Simulation summary

Ge(100)-(2×1) slab with one OH at the same end of every dimer in a row and one H at the opposite end, O atom (in HO4Ru; bonded to Ru, and to Ge of the surface) of reacted RuO4 (turned into HO4Ru (with H from the slab, on Ge)), coverage = 0.78/nm2 | PBEsol ΔSCF on r2SCAN+rVV10 geometries (remark: not checked against measurements; other products may be lower) | O 1s core-level shift (CLS) from the line of O bound to Ru in gas-phase RuO4 -4.63 eV
hydroxylated monoclinic HfO2(-111), with 2.3 terminal OH and 2.3 bridging OH per nm², band of the O-H stretch of hydrogen-bonded OH bonded to two Hf (the higher in wavenumber of 2 such; one mode per cell) at the reacting site after the step O-H* + MoOCl4 → O-MoOCl3* + HCl, 1.3 nm² cell | DFT (PBEsol) (remark: not checked against measurements; other bonds also changed, which the equation doesn't show; the product may have lower forms; rough, from few k-points) | in-plane IR intensity per cell (x + y) 2100 km/mol
amorphous SiO2 surface with 4.1 OH groups per nm², band of the bend of OH bonded to Si (mixed with the bend of OH bonded to Ru and Si; the lower in wavenumber of 2 such; one mode per cell) at the reacting site before the step O-H* + O-Ru(EtCp)* → (O)2Ru* + EtCpH (earlier: Ru(EtCp)(dmpd) binds at O-H and loses dmpd as Hdmpd; dmpd = 2,4-dimethylpentadienyl), cell area 1.5 nm² | r2SCAN+rVV10 (remark: one small patch, and a learned potential made the glass) | relative contribution of the named vibration to the band 57 %
the aqueous cleavage of the Al-P bond of Al(OH)2(H2O)-PH2 (a cluster model of AlP) by H3PO4, 3 further explicit waters, etchant at 1 mol/L, a path on which the metal first binds the new group | PBE0-D3(BJ)/SMD//B3LYP-D4 (remark: this method missed its lab check; the metal has fewer neighbors than in many solids, so may react far more easily than its film; the metal may hold too few waters; ωB97M-V's barriers on metals are below measured ones) | Gibbs energy of activation at 25 °C taken as the largest increase from the reactants or any preceding minimum 27.9 kJ/mol | log10 k (Eyring, per bond, k in s⁻¹, 25 °C, 1 M etchant) 7.9
2H-molybdenum diselenide, point defect Bi_Se | DD-RSH-CAM | r_min(Bi–Mo), charge state q = 0 2.82 Å | Bi off-site displacement, q = 0 0.40 Å
4H-SiC [P63mc], interstitial C next to interstitial C, in its lowest form at each charge | DD-r2SCAN (remark: not checked against measurements) | minimum principal component of the elastic dipole tensor, charge state +1, Fermi level at the valence band maximum (positive for expansion) 8.6 eV | intermediate principal double-force moment of the defect (elastic dipole, positive = expansive), charge +1, Fermi level at the top of the valence band 19.3 eV | largest principal value of the elastic dipole tensor in charge state +1 with the Fermi level at the VBM (positive for lattice expansion) 61.4 eV
a-InGaZnO4 (cooling rate 3 K/ps), Ga atom (bonded to 4 O at 1.81 to 1.88 Å) (the 3rd highest in coupling of 3 such), defect-free, melt-quenched sample 6 | DFT (r2SCAN) (remark: such values missed their lab check; a learned potential made the glass) | C_Q(⁷¹Ga) -15.3 MHz | quadrupolar asymmetry parameter ηQ 0.62
the aqueous cleavage of the Si-Si bond of SiH(SiH3)2-SiH3 (a cluster model of silicon) by F⁻, no further explicit waters, etchant at 1 mol/L, associative path | r2SCAN-D4/SMD//B3LYP-D4 (remark: this method missed its lab check; the change with temperature is unreliable; rough, as its top isn't a saddle; with so few waters the barrier may be far off) | log10 k (Eyring, per bond, k in s⁻¹, 80 °C, 1 M etchant) 2.3